Compound, Space group, Theory, Modulus of rigidity [GPa], Young's modulus [GPa], Poisson's ratio σ, Density [g/cc], Inverse volume compressibility [GPa], Universal anisotropy index A^U
Sc2AgAu, P4/mmm, DFT-r2SCAN, 39.1, 104, 0.33, 8.37, 103, 0.74